At the r²SCAN+U+rVV10 level, K2WCl4F2 in C2/m, No. 12 shows a largest local spin moment inside an integration sphere of 0.87 μB.
At the DFT (r2SCAN) level, Ba7Ca in Fm-3m shows a NN Ba–Ba separation of 4.48 angstrom and a minimum barium–calcium bond distance d_min of 4.48 angstrom.
According to DFT (r2SCAN), V in Pm-3n has an enthalpy of formation of 0.0 eV/atom.
According to r²SCAN+U, AlTaVO6 in P42nm, No. 102 has a largest local spin moment inside an integration sphere of 0.82 μB, a splitting between spin-up and spin-down bands averaged over the top 1 eV of filled states of 0.041 eV, an avg. spin splitting (CBM to CBM + 1 eV) of 0.054 eV and an energy of the lowest competing magnetic order relative to the lowest altermagnetic order of -0.1 meV per magnetic atom.
According to DFT (r2SCAN), Mg6Ga2Al in C2/m, No. 12 has an absorption cross section per particle volume (C_abs/V) for a small sphere immersed in water, 400 to 700 nm of 5.6 μm²/μm³ and an absorption cross section per particle volume (C_abs/V) for a small sphere immersed in water, 700 to 1350 nm of 1.6 μm²/μm³.
At the DFT (r2SCAN) level, YZr8 in I4/mmm, No. 139 shows a Re(ε) at 633 nm of -5.8 and an Im(ε) at 633 nm of 17.
According to r²SCAN+rVV10, SrYAuSe3 in C2/m, No. 12 has a mean net atomic charge of Sr from Bader analysis of 1.52 e, a mean net atomic charge of Y from Bader analysis of 1.96 e, a mean net atomic charge of Au from Bader analysis of -0.14 e and a mean net atomic charge of Se from Bader analysis of -1.11 e.
According to r²SCAN+rVV10, Ba4RhAsI2 in P2/m, No. 10 has a convex hull distance ΔE_hull of 0.0 meV atom⁻¹, an energy of cohesion of 3.94 eV/atom, a crystal density of 5.21 g cm⁻³ and a ΔHf (incl. SOC) of -1.349 eV/atom.
At the DFT (r2SCAN) level, HfZrBi in P4/nmm shows a Hf 5d PDOS per atom integrated over occupied states of 3.3, a DOS-weighted average of E − EF over occupied Hf 5d states of -1.78 eV, a Zr 4d PDOS per atom integrated over occupied states of 3.2, a DOS-weighted average of E − EF over occupied Zr 4d states of -1.97 eV, a Bi 6s PDOS per atom integrated over occupied states of 1.5 and a DOS-weighted average of E − EF over occupied Bi 6s states of -12.09 eV.
At the DFT (r2SCAN) level, Ba3CuSb2O9 in Cmc21 shows an E(VB) − E(VB−1) in the spin channel of the valence-band maximum of 0.00 eV.
According to DFT (r2SCAN), MgZr2Cu2 in P42/mnm, No. 136 has a logarithmic volume derivative of the magnetic moment of 1.62 and a bulk modulus of elasticity of 105 GPa.
At the DFT (r2SCAN) level, the 193Ir Mössbauer spectrum of La2CuIrO6 in C2/m shows an iridium isomer shift referenced to metallic iridium of -0.90 mm/s.
At the DFT (r2SCAN) level, CaPd2Zn in R-3m shows a reflectivity at 450 nm of 46 %, a reflectivity at 550 nm of 49 %, a reflectivity at 633 nm of 51 % and a reflectivity at 650 nm of 52 %.
At the DFT (r2SCAN) level, La4IrGe in P21/m, No. 11 shows an average volume per atom of 31 Å3/atom.
At the DFT (r2SCAN) level, InGeF5 in Immm, No. 71 shows an electron effective mass m* of 0.83 m₀.
According to DFT (r2SCAN), NiPt4Cu3 in I4/mmm, No. 139 has a magnetic moment per atom of 0.0 Bohr magnetons per atom.